| compound | space group | case | functional | remark | result |
|---|---|---|---|---|---|
| CuInSeS | P1, No. 1 | - | PBEsol | - | average volume per atom 22.4 Å³/atom |
| LaZr2Ir2 | I4/mmm | (100) surface, 9.0 Å film | PBEsol | - | average DOS within approximately ±0.2 eV of the Fermi level 1.193 states/eV per atom |
| AuSnBi | P3m1 | Sb substituting for Sn, 1 in 9 | PBEsol | - | average DOS within approximately ±0.4 eV of the Fermi level 0.514 states/eV per atom |
| AgCu3Zn4 intermetallic | P4/mmm, No. 123 | Au atom occupying a Cu lattice site (Au_{Cu}) (site 3 of 3), sublattice concentration 1/12 | r2SCAN+D3(BJ)-ATM | doubtful: it includes the strain energy of another functional's geometry | ΔE_sub -0.11 eV |
| V2CrMn intermetallic | Fm-3m, No. 225 | neutral vanadium antisite on the Cr site, 32-atom supercell, elemental reference states | HSE06 | doubtful: it includes the strain energy of another functional's geometry | formation enthalpy -0.73 eV |
| NiCu2Al2 intermetallic | Cm, No. 8 | (010) surface, 3.5 Å slab | HSE06 | doubtful | average DOS within approximately ±0.2 eV of the Fermi level 0.269 states/eV per atom |
| dicobalt silicide | Pnma, No. 62 | - | PBEsol | - | net magnetic moment μ 0.14 μB per atom |
| Ga4P2AsSb | P2221 | Sn substituting for As, 1 in 4 | DD-r2SCANH | - | calculated HOMO-LUMO gap 0.000 eV |
| ScFe2SiC | Cmcm, No. 63 | - | r2SCAN | - | bulk modulus B_0 202 GPa |
| sodium tin tribromide | Cmc21, No. 36 | two-dimensional (2D) nanosheet, 2 ML | HSE06 | - | valence band maximum below the vacuum level 6.79 eV |
| Co4Pd2Ni intermetallic | R3m, No. 160 | - | PBEsol | - | average volume per atom 11.8 Å³/atom |
| A15 Cr3Ir | - | Ta atom occupying a Cr lattice site (Ta_{Cr}), sublattice concentration 1/24 | r2SCAN+rVV10 | - | average DOS within approximately ±0.4 eV of the Fermi level 1.282 states/eV per atom |
| NbWS3Se | - | neutral S antisite on the Se site (S_{Se}) in a sheet, 36-atom supercell | PBEsol | - | average DOS within approximately ±0.4 eV of the Fermi level 0.454 states/eV per atom |
| IrNiCuAl | F-43m | (110) surface, 8.2 Å film | PBEsol | - | surface energy γ 2.16 J/m^2 |
| NaBi3O4Br2(110) surface | Amm2, No. 38 | 5.9 Å slab | r2SCAN+D4 | - | calculated electronic band gap 2.64 eV |
| Sr2SnO4 | P42/ncm | Re substituting for Sn, 1 in 4 | r2SCAN | - | lattice parameter along the a axis 5.738 angstrom; unit-cell edge length c 12.52 angstrom; average distance from the dopant site to its 6 nearest neighbors 2.027 angstrom; change in average atomic volume -1.055 % |
| EuIrSn2 intermetallic | Cmcm, No. 63 | (010) surface, 11.0 Å slab | r2SCAN | doubtful: it includes the strain energy of another functional's geometry | surface energy γ 0.75 J/m^2 |
| calcium rhodium antimonide CaRhSb2 | P4/nmm, No. 129 | (100) surface, 4.3 Å slab | PBEsol | - | E_vac − E_F 4.33 eV |
| SrLa2 intermetallic | P-3m1, No. 164 | - | r2SCAN+SOC | - | calculated electronic band gap 0.00 eV |
| La2Pd4CuGa3 | P-4m2 | neutral Pd vacancy (site 3 of 3), 30-atom cell | r2SCAN | - | mean outward displacement of first-shell atoms from the defect site -0.270 angstrom; maximum host-atom displacement Δr_max 0.490 angstrom |
| nickel gold telluride Ni3Au3Te8 | R-3m, No. 166 | Cu atom occupying an Au lattice site (Cu_{Au}) (6-fold site), sublattice concentration 1/6 | HSE06 | - | ΔE_sub -0.14 eV |
| cesium potassium cadmium antimonide CsKCd2Sb2 | P-3m1, No. 164 | (11-20) surface, 4.8 Å slab | r2SCAN | - | valence band maximum below the vacuum level 3.08 eV |
| tantalum niobium phosphide Ta3Nb5P8 | Amm2, No. 38 | W atom occupying a Nb lattice site (W_{Nb}) (site 3 of 4), sublattice concentration 1/10 | PET-MAD-S 1.6+D3(BJ) (machine-learned potential) | - | ΔE_sub 1.49 eV |
| CrMn2Ni intermetallic | Fm-3m, No. 225 | (110) surface, 6.0 Å slab | PET-OMat-S (machine-learned potential) | - | surface energy γ 2.06 J/m^2 |